First-principles data

DFT-PBEsol predicts that Zr_{i} diffusion in elemental silicon (path: the lowest for long-range travel, charge +1) (remark: a change of spin could lower the barrier; the same calculation in r2SCAN missed its lab check) has a volume of migration, defined as +∂E_m/∂p of 6.8 Å^3, a dE_m/dε for in-plane biaxial strain, (001) plane (ε > 0 in tension, min. over orientations) of -52 meV/%, a highest slope of migration energy vs. tensile biaxial strain in the (001) plane among hop orientations of -38 meV/%, a smallest signed change in migration barrier per unit tensile strain over all orientations, uniaxial stress along [110] of -91 meV/% and a (∂E_m/∂ε)_max over orientations, uniaxial stress along [110], tension positive of 56 meV/%.
DFT-r2SCAN gives P migration by the interstitial mechanism in 4H-SiC (space group P63mc) (path: the lowest for long-range travel within one plane, charge +3) (remark: a rival form or path lies close; not checked against measurements) a volume of migration, defined as +∂E_m/∂p of -11.2 Å^3, a biaxial strain sensitivity of the activation energy for migration, (001) plane, tension positive of 278 meV/%, a smallest signed change in migration barrier per unit tensile strain over all orientations, uniaxial stress along [100] of 89 meV/% and a (∂E_m/∂ε)_max over orientations, uniaxial stress along [100], tension positive of 152 meV/%.
DFT-PBEsol predicts that Ag_{i} diffusion in monoclinic hafnium(IV) oxide (path: the lowest for long-range travel within one plane, charge +2) (remark: a rival form or path lies close; not checked against measurements) has a volume of migration, defined as +∂E_m/∂p of 5.0 Å^3.
DFT-PBEsol predicts that Cr_{i} diffusion in hafnium zirconate (space group Pc) (an ordered alloy, path: the lowest for long-range travel along one line, charge +3) (remark: a rival form or path lies close; not checked against measurements) has a volume of migration, defined as +∂E_m/∂p of -2.6 Å^3.